crystal	symmetry	case	method	energy relative to the unstrained cell [meV/atom]	mean in-plane stress, positive in tension [GPa]
TiSi3O8	P3m1	(10-10) plane strained biaxially by +4.5%	rigid-ion Morse (force field)	42.77	8.116
Si2GeSn	P3m1	(0001) plane strained biaxially by -4.5%	PET-OMat-S (machine-learned potential)	9.548	-2.376